{"formula": "amorphous HfO2 with a surface OH density of 6.7 nm⁻²", "case": "surface O atom (bonded to H and Hf, and to Al of the adsorbate; level with the adsorbate-free surface's top heavy atom; one of 2 alike) beside intact adsorbed AlMeCl2, surface coverage 0.84 nm⁻²", "xc": "r²SCAN+rVV10", "remark": "one small patch, and a learned potential made the glass; partly dissociated, with a bond stretched by over 18%", "O-H bond distance [Å]": 0.96, "O-Hf bond distance [Å]": 2.18, "r(O_surf–Al_ads) [Å]": 1.84}
{"formula": "clean monoclinic ZrO2(-111) surface", "case": "surface O atom (bonded to H and 2 Zr; donating an H bond to S; 0.1 Å above the adsorbate-free surface's top heavy atom) beside reacted BuSH (split into C4H9S (on Zr) and H (on O)), surface coverage 0.75 nm⁻²", "xc": "r²SCAN+rVV10", "remark": "other products may be lower", "O-H bond distance [Å]": 0.97, "d_min(O–Zr) [Å]": 2.16, "d_max(O–Zr) [Å]": 2.19, "H···A contact length of the donated hydrogen bond (A = S) [Å]": 2.44}
{"formula": "hydroxylated (111) surface of MgO with a bridging OH coverage of 13.1 nm⁻²", "case": "surface O atom (bonded to H and 3 Mg, and to Zr of the adsorbate; donating an H bond to Cl; 0.2 Å above the adsorbate-free surface's top heavy atom; one of 3 alike) beside intact adsorbed ZrCl4, surface coverage 1.09 nm⁻²", "xc": "r²SCAN+rVV10", "O-H bond distance [Å]": 0.97, "d_min(O–Mg) [Å]": 2.07, "d_max(O–Mg) [Å]": 2.29, "r(O_surf–Zr_ads) [Å]": 2.30, "H···A contact length of the donated hydrogen bond (A = Cl) [Å]": 2.21}
{"formula": "OH-terminated anatase TiO2(001) (4.7 terminal OH nm⁻²)", "case": "surface O atom (bonded to H and Ti, and to Zr of the adsorbate; donating an H bond to O; 0.1 Å below the adsorbate-free surface's top heavy atom) beside reacted Zr(NMe2)4 (turned into C8H26N4Zr (with H2 from the slab, on O)), surface coverage 0.78 nm⁻²", "xc": "r²SCAN+rVV10", "remark": "the real surface's full reconstruction is left out; other products may be lower", "O-H bond distance [Å]": 0.99, "O-Ti bond distance [Å]": 1.90, "r(O_surf–Zr_ads) [Å]": 2.37, "H···A contact length of the donated hydrogen bond (A = O) [Å]": 1.94}
{"formula": "hydroxylated wurtzite ZnO(0001), with 5.6 bridging OH per nm²", "case": "surface O atom (bonded to H and Zn, and to Hf of the adsorbate; donating an H bond to O; 0.6 Å above the adsorbate-free surface's top heavy atom) beside the adsorbed product of the step O-H* + Hf(NMe2)4 → O-Hf(NMe2)3* + HNMe2, coverage 0.92 per nm²", "xc": "r²SCAN+rVV10", "remark": "the slab has an unscreened polarization field; the product may have lower forms", "O-H bond distance [Å]": 0.97, "O-Zn bond distance [Å]": 2.05, "r(O_surf–Hf_ads) [Å]": 2.18, "H···A contact length of the donated hydrogen bond (A = O) [Å]": 2.10}
{"formula": "hydroxylated bixbyite In2O3(111) substrate with 3.4 × 10¹⁴ bridging OH groups/cm²", "case": "surface O atom (bonded to H and In, and to Hf of the adsorbate; 0.5 Å above the adsorbate-free surface's top heavy atom) beside reacted Hf(NEtMe)4 (turned into C12H33HfN4 (with H from the slab, on O)), surface coverage 0.56 nm⁻²", "xc": "r²SCAN+rVV10", "remark": "other products may be lower", "O-H bond distance [Å]": 0.96, "O-In bond distance [Å]": 2.21, "r(O_surf–Hf_ads) [Å]": 2.11}
{"formula": "trimethylsilylated α-cristobalite SiO2(101) (2.4 OSiMe3/nm², 2.4 OH/nm²)", "case": "surface O atom (bonded to H and Si, and to Si of the adsorbate; 3.2 Å below the adsorbate-free surface's top heavy atom) beside intact adsorbed SiF2, surface coverage 0.61 nm⁻²", "xc": "r²SCAN+rVV10", "remark": "one of several forms of this termination; at best metastable, as a reacted form is lower", "O-H bond distance [Å]": 0.97, "O-Si bond distance [Å]": 1.68, "r(O_surf–Si_ads) [Å]": 2.10}
{"formula": "hydroxylated (010) face of beta-Ga2O3 bearing 5.8 terminal and 5.8 bridging OH groups per square nanometer", "case": "surface O atom (bonded to H and Ga, and to Zn of the adsorbate; level with the adsorbate-free surface's top heavy atom; one of 2 alike) beside the adsorbed product of the step O-ZnEt* + H2O → O-Zn(OH)* + C2H6 (earlier: ZnEt2 binds at O-H and loses Et as C2H6), surface coverage 0.73 nm⁻²", "xc": "r²SCAN+rVV10", "remark": "the product may have lower forms", "O-H bond distance [Å]": 0.96, "O-Ga bond distance [Å]": 1.93, "r(O_surf–Zn_ads) [Å]": 2.01}
{"formula": "hydroxylated α-Al2O3(0001) surface with 15.3 bridging OH groups per nm²", "case": "O atom (in a molecule with no bond to the surface; bonded to H and C; donating an H bond to O) of intact adsorbed tBuCOOH, surface coverage 0.73 nm⁻²", "xc": "r²SCAN+rVV10", "O-H bond distance [Å]": 1.04, "O-C bond distance [Å]": 1.32, "H···A contact length of the donated hydrogen bond (A = O) [Å]": 1.48, "z − z(top heavy atom of the adsorbate-free surface) [Å]": 2.3}
{"formula": "hydroxylated (0001) surface of hexagonal La2O3 with 10.0 OH groups per nm²", "case": "surface O atom (bonded to H and 2 La; 0.2 Å above the adsorbate-free surface's top heavy atom) beside reacted XeF2 (split into Xe (with no bond to the surface) and 2 × F (on La)), surface coverage 0.83 nm⁻²", "xc": "r²SCAN+rVV10", "remark": "one of several forms of this termination; the surface is metastable, as it has a lower form; other products may be lower", "O-H bond distance [Å]": 0.96, "d_min(O–La) [Å]": 2.43, "d_max(O–La) [Å]": 2.46}